Computed values

A Si atom (bonded to 4 O at 1.58 to 1.69 Å; bonded to the added O; 2.8 Å into the amorphous SiO2 from the electrode's outer plane) at interstitial O (1.8 Å into the amorphous SiO2 from the electrode's outer plane) in a stack of amorphous SiO2 sandwiched between TiN(001) electrodes with 1.7 additional O atoms/nm² was studied in LAK ΔSCF on r2SCAN geometries (remark: atoms' shifts narrowly missed their lab check; one small model of the interface; the oxide's binding energies are probably too high), where its Fermi-level-referenced Si 2p binding energy (calibrated with one measured line) equals 103.31 eV.